{"formula": "aqueous cleavage of the Ge-O bond of Ge(GeH3)2(OH)-OGeH3 (a cluster model of germanium's native oxide) by H2O2 (keeping its O-O bond)", "case": "3 added explicit waters, c(etchant) = 1 mol/L, along the associative path", "xc": "ωB97M-V/C-PCM//B3LYP-D4", "remark": "this method missed its lab check", "Gibbs free energy of association of the separated reactants into the reactant complex at 25 °C [kJ/mol]": 23.8, "free energy of intermediate 1 (adduct) at 25 °C with respect to the separated reactants [kJ/mol]": 96.0, "ΔG of the second intermediate vs. separated reactants (adduct, 25 °C) [kJ/mol]": 75.3, "Gibbs free energy of the third transition state (Ge–O cleavage with 2 H transfers) relative to the separated reactants at 25 °C [kJ/mol]": 83.4, "Gibbs free energy of the product complex relative to the separated reactants at 25 °C [kJ/mol]": 23.8}